Mg5IrAu (P4/mmm); r2SCAN meta-GGA; ε2^inter(0.5 eV): 39; ε2^inter(0.75 eV): 31; ε2^inter(1 eV): 34; ε2^inter(1.25 eV): 34; ε2^inter(1.5 eV): 25; ε2^inter(2 eV): 13
Zn3Fe3(AsO4)4 (P21/c); r2SCAN+U; me* (DOS): 0.39 m₀; effective DOS Nc (T = 300 K): 6.1e+18 per cm³; separation between the lowest conduction band and the next one of the same spin: 0.78 eV; valence-band density-of-states effective mass: 13 m₀; effective DOS Nv (T = 300 K): 1.2e+21 per cm³; VB1–VB2 splitting in the spin channel of the VBM: 0.00 eV
K2AcNpO6 (P21/c); r2SCAN shifted to the HSE06 gap with spin–orbit coupling; theoretical absorption onset energy minus bandgap: 0.40 eV; direct absorption onset at α = 10 μm⁻¹: 4.52 eV; absorption coefficient at 589 nm from direct transitions: 0.00 per μm; theoretical maximum power conversion efficiency of a 0.5 μm thick solar cell from direct absorption: 5.2 %
Mg3InN (Pm-3m); r2SCAN meta-GGA; Bader partial charge averaged over Mg sites: 1.62 e; Bader partial charge averaged over In sites: -2.32 e; Bader partial charge averaged over N sites: -2.54 e